DFT results

With MACE-MPA-0 (machine-learned potential), we obtain for LaCuTi2O6 (P4/mmm) (remark: without LO-TO splitting) a top zone-centre optical mode of 776 cm^-1.

With MACE-MPA-0 (machine-learned potential), we obtain for ZrW4N5 (I4/m) an elastic stiffness c11 of 294.2 GPa, an elastic stiffness c12 of 387.2 GPa, an elastic stiffness c13 of 231.5 GPa, an elastic stiffness c33 of 614.3 GPa and an elastic stiffness c44 of -13.53 GPa.

With revPBE, we obtain for Zr4Nb2C3N3 (P-3m1) (17% unlike-species pairs, P-3m1 ordering) a density of states N(E) averaged over approximately EF ± 0.4 eV of 0.282 states/eV per atom.

With PBE+D3(BJ), we obtain for Sn3GeSe8 (P2/m) (+2% uniaxial strain along [100]) a longest Ge–neighbour distance in the first coordination sphere of 2.630 angstrom and a mean transverse strain ε_trans of -0.708 %.